Computed values

[r2SCAN+rVV10] SrO-terminated, hydroxylated and reconstructed tetragonal SrTiO₃(001) surface with two-Sr-bridging OH and lattice OH, after uptake of 5.0 HF per nm², 1.21 nm² supercell (remark: a rebuilt layer, which a real surface needn't reach): mean Bader charge of added F bonded to 2 Sr = -0.84 e, mean F-Sr bond length for added F bonded to 2 Sr = 2.552 Å
[r2SCAN+rVV10] initially bare MgO(100), after adsorbing 11.4 HBr per nm², 1.41 nm² cell (remark: a rebuilt layer, which a real surface needn't reach): average Bader effective charge of introduced Br bonded to 2 Mg, at least one at a height exceeding 0.6 Å above that Br = -0.83 e, average d(Br–Mg) (added Br bound to 2 Mg, one or more of which sit over 0.6 Å above it) = 2.648 Å